DFT results

With DFT-r2SCAN, we obtain for Sr₄Cu₂Fe₃O₈Se₂ in I4/mmm a states at the Fermi level of 0.13 per eV per atom.
Calculations on Li₅IrO₆ in C2/m with DFT-r2SCAN yield a states at the Fermi level of 0.32 per eV per atom.
Calculations on Ca₅Pd₂Sn in I4/mcm with DFT-r2SCAN yield a states at the Fermi level of 0.57 per eV per atom.
With DFT-r2SCAN, we obtain for MgPd₆Bi in P4/mmm a states at the Fermi level of 0.52 per eV per atom.